Simulation summary

According to MACE-MPA-0 (machine-learned potential), the Ni3Sn (001) surface in Pmmn, no. 59 (t_film = 9.0 Å) has a surface energy of 1.39 J/m2.
At the MACE-MPA-0 (machine-learned potential) level, the ordered NiGa0.8Al0.2 (101) surface in P4/mmm, no. 123 (t_film = 8.5 Å) shows a surface energy of 1.72 J/m2.
At the DFT (PBEsol) level, the CaCo2Sn2 (101) surface in I4/mmm, no. 139 (t_film = 7.8 Å) shows a surface energy of 1.25 J/m2.
According to DFT (PBEsol), the (11-20) surface of Zr2Zn2GaAl in P-6m2 (6.4 Å film) has a surface energy of 1.86 J/m2.
According to HSE06 hybrid DFT, a (010)-oriented surface of AgGaTe2 (silver gallium ditelluride) in P2_1/c, no. 14 (t_film = 12.2 Å) has a surface energy of 0.19 J/m2.
According to r2SCAN meta-GGA, the AgZnVO4 (100) surface in I-4, no. 82 (t_film = 12.6 Å) has a surface energy of 0.55 J/m2.
According to DFT-LDA, the Ta2WMn (110) surface in Fm-3m, no. 225 (t_film = 8.8 Å) (remark: doubtful: it includes the strain energy of another functional's geometry) has a surface energy of 3.47 J/m2.
According to r2SCAN meta-GGA, the Hf3PtCu2Zn3 (10-10) surface in P-62m, no. 189 (t_film = 5.9 Å) has a surface energy of 2.27 J/m2.
At the DFT-LDA level, the SrGa2Si2 (11-20) surface in P-3m1, no. 164 (t_film = 6.3 Å) (remark: doubtful: it includes the strain energy of another functional's geometry) shows a surface energy of 0.91 J/m2.
According to r²SCAN+SOC, the (100) surface of Ta8Pt in I4/mmm (4.8 Å film) (remark: doubtful: it includes the strain energy of another functional's geometry) has a surface energy of 3.28 J/m2.
At the SevenNet-0 (machine-learned potential) level, the (110) surface of Ir5InGa4 in P4/mmm (8.5 Å film) shows a surface energy of 1.16 J/m2.
At the HSEsol level, the Ca3Pt4Ga2 (110) surface in C2/m, no. 12 (t_film = 7.8 Å) (remark: doubtful: it includes the strain energy of another functional's geometry) shows a surface energy of 1.19 J/m2.
According to HSE06 hybrid DFT, the (010) surface of Au4Al in Cmmm (4.9 Å film) (remark: doubtful: it includes the strain energy of another functional's geometry) has a surface energy of 0.89 J/m2.
At the rev-vdW-DF2 level, the Ti2Pt (100) surface in I4/mmm, no. 139 (t_film = 7.8 Å) (remark: doubtful: it includes the strain energy of another functional's geometry) shows a surface energy of 2.54 J/m2.
According to rev-vdW-DF2, the La2PdAl2 (110) surface in C2/m, no. 12 (t_film = 8.4 Å) (remark: doubtful: it includes the strain energy of another functional's geometry) has a surface energy of 1.20 J/m2.
According to HSE06 hybrid DFT, the MgV2Rh3 (110) surface in P4/mmm, no. 123 (t_film = 8.0 Å) (remark: doubtful: it includes the strain energy of another functional's geometry) has a surface energy of 1.99 J/m2.